Computed values

Formula	Space group	Functional	Result
trigonal CsRbPb2As2	P3m1	r2SCAN+rVV10 shifted to the HSE06 gap	theoretical onset above band gap 0.17 eV; onset of direct absorption at 10 per μm 1.65 eV; direct absorption at 589 nm 23 per μm; efficiency of an ideal solar cell 0.5 μm thick by direct absorption 19.6 %
GaP2O6F	C2/c	r²SCAN	electrons per atom (filled shells, Ga 4s) 0.5; band centre from the valence band top (filled shells, Ga 4s) -7.20 eV; electrons per atom (filled shells, Ga 4p) 0.7; band centre from the valence band top (filled shells, Ga 4p) -4.73 eV; electrons per atom (filled shells, P 3p) 1.1; band centre from the valence band top (filled shells, P 3p) -5.78 eV
tetragonal Sc5Co2RhIn2	P4/mbm	r²SCAN	volume 18.8 Å³/atom
LaYInSn	Amm2	r²SCAN	net spin moment (with spin-orbit coupling) 0.58 μB per formula unit
orthorhombic Fr2MgTe2	Ibam	r2SCAN+rVV10 shifted to the HSE06 gap	refractive index at long wavelengths 2.11; electronic permittivity 4.44; refractive index at 589 nm 2.24; birefringence at long wavelengths 0.043; birefringence at 589 nm 0.053; Abbe number 11
monoclinic AgCuSe4	P2/c	r²SCAN	colour CIELAB (L*) 67; colour CIELAB (a*) -2; colour CIELAB (b*) -3; colour CIELAB (C*) 4
rock-salt MnSe	-	r²SCAN	mean electron mass 1.20 m_e
Sc3Mg3Rh2	P-62m	r²SCAN	mean Bader charge (Sc) 1.39 e; mean Bader charge (Mg) 0.75 e; mean Bader charge (Rh) -3.22 e